Simulation summary

Within r2SCAN+rVV10, mercury telluride (HgTe) in No. 216 is found to have an enthalpy of formation of -0.2 eV/atom. Experimentally, it has a formation enthalpy of -7.6 kcal/mol (298 K).

Within r2SCAN, cesium erbium telluride (Cs3ErTe3) in No. 12 is found to have an enthalpy of formation of -1.4 eV/atom.

potassium lead oxide (K2Pb2O3) in No. 199 was studied in r2SCAN+rVV10, where its enthalpy of formation equals -1.4 eV/atom.

the Sr-Mg-In compound Sr2Mg16In in No. 160 was studied in r2SCAN, where its enthalpy of formation equals -0.1 eV/atom.

Ge1 O4 Ti1 in No. 65 was studied in r2SCAN+rVV10, where its enthalpy of formation equals -2.6 eV/atom.

calcium zinc nitride (CaZn2N2) in No. 164 was studied in r2SCAN+rVV10, where its enthalpy of formation equals -0.6 eV/atom.

Within r2SCAN, the Ti-Mn-Pt compound TiMnPt2 in No. 123 is found to have an enthalpy of formation of -0.9 eV/atom.

Within r2SCAN+rVV10, tungsten cadmium arsenide (WCd11As24) in No. 21 is found to have an enthalpy of formation of 0.0 eV/atom.